DFT results

Within ωB97M-V//r2SCAN+rVV10 with a CCSD(T) cluster correction, the reaction BCl3(g) + H* → BCl2* + HCl(g) (exchange with a surface group; the two bonds swap partners) at a surface Si atom on (110) face of silicon capped with hydrogen atoms (1.25 nm² cell) (remark: not checked against measurements) is found to have an E_ads of the unreacted molecule (negative = bound) of -0.32 eV, a reaction energy ΔE, separated reactants → separated products of 0.75 eV, a reaction energy from separated reactants to adsorbed products, before desorption of 0.59 eV and a product desorption energy of 0.16 eV.